First-principles data

crystal, space group, case, functional, average outward movement of the atoms coordinating the defect site [Å], largest host-atom relaxation distance [Å]
cesium zirconate (Cs2ZrO3), No. 63, "neutral V_O center (6-fold site), 36-atom cell", DFT-PBEsol, 0.083, 0.156
HBiSe2O6, Cmc21, "neutral Bi-on-Se antisite (site 2 of 2), 60-atom cell", rVV10, 0.146, 0.505